Calculated properties

| crystal | case | functional | remark | binding energy E_b of the oxygen 1s level with respect to the vacuum level of the surface without adsorbates (calibrated to one measured line) [eV] | XPS chemical shift of O 1s from the substrate component [eV] | O 1s XPS shift due to initial-state effects, measured from the substrate's own peak [eV] | final-state contribution to the O 1s core-level shift relative to the substrate peak [eV] |
|---|---|---|---|---|---|---|---|
| dehydrated amorphous SiO2 with strained, exposed Si sites and 1.4 free OH/nm² | surface O atom (bonded to Si, and to Si of the adsorbate; 0.4 Å below the adsorbate-free surface's top heavy atom) beside reacted SiH4 (split into SiH3 (on O) and H (on Si)), adsorbed at an areal density of 0.69/nm² | r2SCAN ΔSCF on r2SCAN+rVV10 geometries | its lab check passed, but had no case like this; one small patch, and a learned potential made the glass; the surface is metastable, as it has a lower form; other products may be lower | 538.26 | 0.09 | 0.20 | -0.11 |